DFT results

CuAlCr$_4$S$_8$ [F-43m, No. 216] was studied in r2SCAN and HSE06, where its static dielectric constant equals 10.1. Within r2SCAN and r2SCAN+rVV10, SiSe$_2$ [I-42d, No. 122] is found to have a static dielectric constant of 8.1. Within DFT (r2SCAN), CaF2 [Pnma] is found to have a static dielectric constant of 10.6. In the lab, CaF2 (Fm-3m) shows a static permittivity of 6.85 (audio frequency). NaInS$_2$ [R-3m, No. 166] was studied in DFT (r2SCAN), where its static dielectric constant equals 13.8. Within r2SCAN+U and HSE06, rutile MnF2 [P42/mnm] is found to have a static dielectric constant of 7.3. Sc(HCO$_2$)$_3$ [R-3c, No. 167] was studied in r2SCAN and r2SCAN+rVV10, where its static dielectric constant equals 5.7. beta-Pb$_3$V$_2$O$_8$ was studied in DFT (r2SCAN), where its static dielectric constant equals 46.6. Experiment gives it a static permittivity of 30 (ceramic, 298 K, approximate value). Al$_2$WO$_6$ [P-31m, No. 162] was studied in DFT (r2SCAN), where its static dielectric constant equals 24.3. Sr$_4$OCl$_6$ [P6$_3$mc, No. 186] was studied in r2SCAN and r2SCAN+rVV10, where its static dielectric constant equals 7.6. wurtz-stannite Li$_2$CdSnS$_4$ was studied in DFT (r2SCAN), where its static dielectric constant equals 7.5. ullmannite-type BiIrTe was studied in DFT (r2SCAN), where its static dielectric constant equals 30.8. Within r2SCAN+U and HSE06, Tm$_2$Mn$_2$O$_7$ [Fd-3m, No. 227] is found to have a static dielectric constant of 19.3. Within DFT (r2SCAN), Cu2SiSe3 [Cc] is found to have a static dielectric constant of 12.3. Li$_2$HfF$_6$ [P-31m, No. 162] was studied in DFT (r2SCAN), where its static dielectric constant equals 8.5. Cd$_2$ZnS$_3$ [Imm2, No. 44] was studied in DFT (r2SCAN), where its static dielectric constant equals 9.1. Sr$_2$MnHfS$_5$ [Cmc2$_1$, No. 36] was studied in r2SCAN and PBEsol+U, where its static dielectric constant equals 22.3.